A-lanthanum oxide, Ti atom occupying a La lattice site, charge 0, spin 1/2, about Cs symmetry, nucleus: O with 1 Ti at 2.03 Å and 3 La at 2.45 to 2.51 Å, 2.03 Å from the atom with the most spin | HSE | principal component of A(¹⁷O) with the smallest absolute value: 6.24 MHz | oxygen-17 hyperfine interaction tensor eigenvalue with the middle absolute value: 6.85 MHz | principal component of A(¹⁷O) with the largest absolute value: -8.25 MHz | core-polarization contribution to the ¹⁷O isotropic hyperfine coupling constant: 2.22 MHz
ordered Hf0.5Zr0.5O2 (Pc, monoclinic), F atom occupying an O lattice site adjacent to a Ga atom occupying a Hf lattice site, polar orthorhombic phase, Hf and Zr in alternate (001) planes, charge +1, spin 1/2, on the O site with 2 Hf and 1 Zr at a mean 2.11 Å, about C1 symmetry, nucleus: O with 1 Hf at 2.05 Å and 2 Zr at 2.05 to 2.17 Å, 2.76 Å from the atom with the most spin | HSE (remark: a lower, rearranged state exists) | principal component of A(¹⁷O) with the smallest absolute value: -1.99 MHz | oxygen-17 hyperfine interaction tensor eigenvalue with the middle absolute value: -2.10 MHz | principal component of A(¹⁷O) with the largest absolute value: -19.0 MHz | core-polarization contribution to the ¹⁷O isotropic hyperfine coupling constant: 4.48 MHz
rutile titanium dioxide (P42/mnm, tetragonal), Os atom occupying a Ti lattice site, charge 0, spin 1, about D2h symmetry, nucleus: O with 3 Ti at 1.94 to 1.98 Å, 4.59 Å from the atom with the most spin, mean of 8 alike | HSE | principal component of A(¹⁷O) with the smallest absolute value: 0.09 MHz | oxygen-17 hyperfine interaction tensor eigenvalue with the middle absolute value: 0.14 MHz | principal component of A(¹⁷O) with the largest absolute value: -0.58 MHz | core-polarization contribution to the ¹⁷O isotropic hyperfine coupling constant: 0.13 MHz
monoclinic ZrO2 (P21/c), Cl on O's site next to Ge on Zr's site, charge 0, spin 1/2, on the O site with 3 Zr at a mean 2.09 Å, about C1 symmetry, nucleus: O with 1 Ge at 1.82 Å and 2 Zr at 2.06 to 2.17 Å, 1.82 Å from the atom with the most spin | HSE (remark: this charge is never the stable one) | principal component of A(¹⁷O) with the smallest absolute value: -24.3 MHz | oxygen-17 hyperfine interaction tensor eigenvalue with the middle absolute value: -24.6 MHz | principal component of A(¹⁷O) with the largest absolute value: -50.1 MHz | core-polarization contribution to the ¹⁷O isotropic hyperfine coupling constant: 6.43 MHz
sapphire (alumina), La atom occupying an Al lattice site adjacent to a Zr atom occupying an Al lattice site, charge +2, spin 1/2, about C1 symmetry, nucleus: O with 4 Al at 1.83 to 1.97 Å, 2.73 Å from the atom with the most spin | HSE | principal component of A(¹⁷O) with the smallest absolute value: 0.66 MHz | oxygen-17 hyperfine interaction tensor eigenvalue with the middle absolute value: 0.70 MHz | principal component of A(¹⁷O) with the largest absolute value: -13.9 MHz | core-polarization contribution to the ¹⁷O isotropic hyperfine coupling constant: 3.84 MHz
hafnon (hafnium silicate), P atom occupying a Si lattice site adjacent to Si on the Hf site, charge 0, spin 1/2, about C1 symmetry, nucleus: O with 2 Si at 1.66 to 1.78 Å and 1 Hf at 2.36 Å, 1.78 Å from the atom with the most spin | HSE | principal component of A(¹⁷O) with the smallest absolute value: -90.5 MHz | oxygen-17 hyperfine interaction tensor eigenvalue with the middle absolute value: -90.8 MHz | principal component of A(¹⁷O) with the largest absolute value: -114 MHz | core-polarization contribution to the ¹⁷O isotropic hyperfine coupling constant: 4.58 MHz
ZrSiO4 (I41/amd), La on Zr's site next to Y on Zr's site, charge 0, spin 1, about C1 symmetry, nucleus: O with 1 Si at 1.65 Å and 2 Zr at 2.18 to 2.30 Å, 2.27 Å from the atom with the most spin | HSE (remark: the defect's images may have set the spin's place) | principal component of A(¹⁷O) with the smallest absolute value: -0.22 MHz | oxygen-17 hyperfine interaction tensor eigenvalue with the middle absolute value: 0.46 MHz | principal component of A(¹⁷O) with the largest absolute value: -76.5 MHz | core-polarization contribution to the ¹⁷O isotropic hyperfine coupling constant: 21.5 MHz
hafnium oxide (Pca21, orthorhombic), Sc atom occupying a Hf lattice site adjacent to a Ta atom occupying a Hf lattice site, charge +1, spin 1/2, about C1 symmetry, nucleus: O with 2 Hf at 2.02 to 2.12 Å and 1 Sc at 2.14 Å, 2.67 Å from the atom with the most spin | HSE (remark: the electron may be partly the host's own) | principal component of A(¹⁷O) with the smallest absolute value: 0.93 MHz | oxygen-17 hyperfine interaction tensor eigenvalue with the middle absolute value: 1.15 MHz | principal component of A(¹⁷O) with the largest absolute value: -21.4 MHz | core-polarization contribution to the ¹⁷O isotropic hyperfine coupling constant: 6.14 MHz
tetragonal strontium titanate (I4/mcm, tetragonal), Cr atom occupying a Ti lattice site, charge +1, spin 1/2, about C1 symmetry, nucleus: O with 1 Cr at 1.78 Å, 1 Ti at 2.13 Å and 3 Sr at 2.70 to 2.80 Å, 1.78 Å from the atom with the most spin, mean of 2 alike | HSE (remark: some of the distortion may be the host's own) | principal component of A(¹⁷O) with the smallest absolute value: 9.69 MHz | oxygen-17 hyperfine interaction tensor eigenvalue with the middle absolute value: 11.7 MHz | principal component of A(¹⁷O) with the largest absolute value: -30.2 MHz | core-polarization contribution to the ¹⁷O isotropic hyperfine coupling constant: 6.10 MHz
alpha-quartz silica (P3221, trigonal), Cd atom occupying a Si lattice site, charge +1, spin 3/2, about C1 symmetry, nucleus: O with 1 Si at 1.67 Å, with the most spin | HSE (remark: a lower, rearranged state exists) | principal component of A(¹⁷O) with the smallest absolute value: 18.9 MHz | oxygen-17 hyperfine interaction tensor eigenvalue with the middle absolute value: 20.9 MHz | principal component of A(¹⁷O) with the largest absolute value: -109 MHz | core-polarization contribution to the ¹⁷O isotropic hyperfine coupling constant: 39.4 MHz
rutile germanium dioxide (P42/mnm, tetragonal), Os atom occupying a Ge lattice site, charge 0, spin 1, about D2h symmetry, nucleus: O with 2 Ge at 1.86 to 1.89 Å and 1 Os at 1.97 Å, 1.97 Å from the atom with the most spin, mean of 4 alike | HSE | principal component of A(¹⁷O) with the smallest absolute value: 3.38 MHz | oxygen-17 hyperfine interaction tensor eigenvalue with the middle absolute value: 4.11 MHz | principal component of A(¹⁷O) with the largest absolute value: -16.6 MHz | core-polarization contribution to the ¹⁷O isotropic hyperfine coupling constant: 4.99 MHz
rock-salt magnesium oxide, Ga atom occupying a Mg lattice site adjacent to a Mg monovacancy, charge +2, spin 3/2, about C2v symmetry, nucleus: O with 5 Mg at 2.13 to 2.23 Å, with the most spin, mean of 2 alike | HSE | principal component of A(¹⁷O) with the smallest absolute value: 22.2 MHz | oxygen-17 hyperfine interaction tensor eigenvalue with the middle absolute value: 23.1 MHz | principal component of A(¹⁷O) with the largest absolute value: -90.4 MHz | core-polarization contribution to the ¹⁷O isotropic hyperfine coupling constant: 31.9 MHz
bixbyite indium oxide, Mg atom occupying an In lattice site adjacent to a Zr atom occupying an In lattice site, charge +1, spin 1/2, on the In site with 6 O at a mean 2.18 Å and the In site with 6 O at a mean 2.19 Å, about C1 symmetry, nucleus: O with 1 Mg at 2.19 Å and 2 In at 2.19 to 2.29 Å, with the most spin | HSE | principal component of A(¹⁷O) with the smallest absolute value: 72.4 MHz | oxygen-17 hyperfine interaction tensor eigenvalue with the middle absolute value: 74.1 MHz | principal component of A(¹⁷O) with the largest absolute value: -277 MHz | core-polarization contribution to the ¹⁷O isotropic hyperfine coupling constant: 101 MHz
beta-Ga2O3 (C2/m), Mo on Ga's site, charge +2, spin 1/2, on the Ga site with 6 O at a mean 2.00 Å, about Cs symmetry, nucleus: O with 3 Ga at 1.91 to 2.11 Å and 1 Mo at 2.09 Å, 2.09 Å from the atom with the most spin, mean of 2 alike | HSE | principal component of A(¹⁷O) with the smallest absolute value: 3.07 MHz | oxygen-17 hyperfine interaction tensor eigenvalue with the middle absolute value: 3.78 MHz | principal component of A(¹⁷O) with the largest absolute value: -6.94 MHz | core-polarization contribution to the ¹⁷O isotropic hyperfine coupling constant: 1.47 MHz
zincite (zinc oxide), Na atom occupying a Zn lattice site adjacent to an O monovacancy, charge 0, spin 1/2, about Cs symmetry, nucleus: O with 4 Zn at 1.94 to 2.00 Å, 1.94 Å from the atom with the most spin, mean of 2 alike | HSE (remark: this charge is never the stable one) | principal component of A(¹⁷O) with the smallest absolute value: -14.2 MHz | oxygen-17 hyperfine interaction tensor eigenvalue with the middle absolute value: -14.4 MHz | principal component of A(¹⁷O) with the largest absolute value: -24.7 MHz | core-polarization contribution to the ¹⁷O isotropic hyperfine coupling constant: 2.55 MHz